First-principles data

compound  space group  system  theory  result
BaNiTeO6  P312  at 300 K  r²SCAN+U  κL 9.0 W/mK; lattice contribution to thermal conductivity in the isotopically pure limit 9.2 W/mK; lattice thermal conductivity including grain-boundary scattering (100 nm grains) 6.4 W/mK; lattice thermal diffusivity (D_lat) 4.3 mm²/s; isochoric heat capacity per unit volume 2.11 MJ/(m³ K); heat-capacity-weighted mean anharmonic linewidth relative to frequency (%) 0.77
Ga3AlSe4  P63mc  T = 300 K  r²SCAN+rVV10  median phonon MFP for thermal transport 110 nm; median group velocity of heat-carrying phonons 2.1 km/s; median heat-carrier lifetime 42 ps